According to r2SCAN, tetragonal CuGaGeTi in P4/nmm has an intraband plasma frequency of 4.80 eV, a vF,rms of 5.00 ×10⁵ m/s, a ρ0 × λ of 11.2 ×10⁻¹⁶ Ω m², a lowest free-carrier plasma energy of 4.42 eV, a Drude plasma energy (maximum over directions) of 4.98 eV and an electrical resistivity times electron mean free path (ρ·λ) for transport along the best axis of 10.7 ×10⁻¹⁶ Ω m².
According to r2SCAN, rhombohedral Co15Ni2Y2 in R-3m has an intraband plasma frequency of 3.56 eV, a vF,rms of 2.71 ×10⁵ m/s, a ρ0 × λ of 16.0 ×10⁻¹⁶ Ω m², a lowest free-carrier plasma energy of 3.50 eV, a Drude plasma energy (maximum over directions) of 3.68 eV and an electrical resistivity times electron mean free path (ρ·λ) for transport along the best axis of 14.8 ×10⁻¹⁶ Ω m².
At the r2SCAN level, hexagonal CaSn5 in P6/mmm shows an intraband plasma frequency of 6.89 eV, a vF,rms of 11.1 ×10⁵ m/s, a ρ0 × λ of 12.1 ×10⁻¹⁶ Ω m², a lowest free-carrier plasma energy of 5.30 eV, a Drude plasma energy (maximum over directions) of 7.56 eV and an electrical resistivity times electron mean free path (ρ·λ) for transport along the best axis of 10.4 ×10⁻¹⁶ Ω m².
According to r2SCAN, La2AuZn3Al4 in P-4m2 has an intraband plasma frequency of 4.59 eV, a vF,rms of 7.05 ×10⁵ m/s, a ρ0 × λ of 16.8 ×10⁻¹⁶ Ω m², a lowest free-carrier plasma energy of 4.10 eV, a Drude plasma energy (maximum over directions) of 4.82 eV and an electrical resistivity times electron mean free path (ρ·λ) for transport along the best axis of 15.4 ×10⁻¹⁶ Ω m².
According to r2SCAN, orthorhombic InPd2Sc2 in Immm has an intraband plasma frequency of 3.99 eV, a vF,rms of 4.48 ×10⁵ m/s, a ρ0 × λ of 14.9 ×10⁻¹⁶ Ω m², a lowest free-carrier plasma energy of 2.19 eV, a Drude plasma energy (maximum over directions) of 4.68 eV and an electrical resistivity times electron mean free path (ρ·λ) for transport along the best axis of 10.8 ×10⁻¹⁶ Ω m².
According to r2SCAN, hexagonal AsPdTi in P-62m has an intraband plasma frequency of 0.83 eV, a vF,rms of 1.87 ×10⁵ m/s, a ρ0 × λ of 162 ×10⁻¹⁶ Ω m², a lowest free-carrier plasma energy of 0.75 eV, a Drude plasma energy (maximum over directions) of 0.87 eV and an electrical resistivity times electron mean free path (ρ·λ) for transport along the best axis of 143 ×10⁻¹⁶ Ω m².
At the r2SCAN level, hexagonal Ba3Sr in P-6m2 shows an intraband plasma frequency of 1.49 eV, a vF,rms of 3.44 ×10⁵ m/s, a ρ0 × λ of 83.9 ×10⁻¹⁶ Ω m², a lowest free-carrier plasma energy of 1.21 eV, a Drude plasma energy (maximum over directions) of 1.94 eV and an electrical resistivity times electron mean free path (ρ·λ) for transport along the best axis of 53.9 ×10⁻¹⁶ Ω m².
At the r2SCAN level, orthorhombic NiS3U in Pnma shows an intraband plasma frequency of 0.22 eV, a vF,rms of 0.99 ×10⁵ m/s, a lowest free-carrier plasma energy of 0.21 eV, a Drude plasma energy (maximum over directions) of 0.24 eV, an electrical resistivity times electron mean free path (ρ·λ) for transport along the best axis of 993 ×10⁻¹⁶ Ω m² and a current spin polarisation P of 67 %.
At the r2SCAN level, Zn8Al in I4/mmm shows an intraband plasma frequency of 10.41 eV, a vF,rms of 14.7 ×10⁵ m/s, a ρ0 × λ of 7.03 ×10⁻¹⁶ Ω m², a lowest free-carrier plasma energy of 10.24 eV, a Drude plasma energy (maximum over directions) of 10.74 eV and an electrical resistivity times electron mean free path (ρ·λ) for transport along the best axis of 6.62 ×10⁻¹⁶ Ω m².
According to r2SCAN, tetragonal AuGa4La2Pt3 in P-4m2 has an intraband plasma frequency of 4.49 eV, a vF,rms of 5.04 ×10⁵ m/s, a ρ0 × λ of 12.9 ×10⁻¹⁶ Ω m², a lowest free-carrier plasma energy of 2.94 eV, a Drude plasma energy (maximum over directions) of 5.09 eV and an electrical resistivity times electron mean free path (ρ·λ) for transport along the best axis of 10.1 ×10⁻¹⁶ Ω m².
According to r2SCAN, Y3Mg2Zn2 in C2/m has an intraband plasma frequency of 3.03 eV, a vF,rms of 3.23 ×10⁵ m/s, a ρ0 × λ of 18.4 ×10⁻¹⁶ Ω m², a lowest free-carrier plasma energy of 2.73 eV, a Drude plasma energy (maximum over directions) of 3.53 eV and an electrical resistivity times electron mean free path (ρ·λ) for transport along the best axis of 14.3 ×10⁻¹⁶ Ω m².
At the r2SCAN level, trigonal Nb2Ru4Zn3 in P-3m1 shows an intraband plasma frequency of 2.63 eV, a vF,rms of 3.34 ×10⁵ m/s, a ρ0 × λ of 25.9 ×10⁻¹⁶ Ω m², a lowest free-carrier plasma energy of 2.09 eV, a Drude plasma energy (maximum over directions) of 3.47 eV and an electrical resistivity times electron mean free path (ρ·λ) for transport along the best axis of 15.7 ×10⁻¹⁶ Ω m².